Crystal, Symmetry, System, experiment, Functional, Remark, Result
Na3AgSn2S6, C2/m, (131) surface, -, r2SCAN+rVV10, -, surface energy 0.5 J m-2
Mg2SnGeAs4, I-42m, (112) surface, -, r2SCAN+rVV10, may be polar, surface energy 0.8 J m-2
tetragonal La2O7C2, No. 84, -, -, r2SCAN+rVV10, -, atomic volume 18 Å³ per atom
orthorhombic Ac2Ba2GeSe2S (001), No. 51, -, -, r2SCAN+rVV10, -, surface energy 0.4 J m-2
Sr2BiTaO6, P21/c, (010) surface, -, DFT-r2SCAN, -, surface energy 0.8 J m-2
La2O2(SO4), C2/c, "(20-1) surface, against: GaN", -, "band alignment (HSE06, as a correction to r2SCAN)", about 0.7 eV more on a face of like energy, "HSE06 VBO for holes coming from GaN 0.90 eV; HSE06 barrier min(Φe, Φh) for injection from GaN at the most stable surface 0.90 eV"
orthorhombic KC8, No. 70, -, "band gap = 0 eV (a metal, no gap)", DFT-r2SCAN, -, calculated bandgap energy 0.0 eV
anatase-type ZrO2, -, -, -, "diffusion Monte Carlo on cohesion (with LDA's fixed nodes, against r2SCAN)", -, DMC correction to E_coh 0.15 eV atom⁻¹